Computed values

Crystal & Case & Theory & Remark & Log10 of the net rate per site in s⁻¹, ignoring competing reactions (150 °C) & Log10 of the net rate per site in s⁻¹, ignoring competing reactions (250 °C) & Log10 of the net rate per site in s⁻¹, ignoring competing reactions (350 °C) & Log10 of the net rate per site in s⁻¹, ignoring competing reactions (450 °C) \\
\hline
non-crystalline SiO$_{2}$ with 4.1 surface OH groups per square nanometer & reaction OH* + HexSH → C6H13S* + H2O (HexSH = hexanethiol), 1.45 nm² periodic slab, gas held at 10 Pa & transition-state theory on optB88-vdW//r²SCAN+rVV10 & r2SCAN+rVV10 missed its lab check on sticking probabilities; one patch of a glass that a learned potential made; the slab has a lower form & -6.2 & -4.8 & -4.3 & -3.9 \\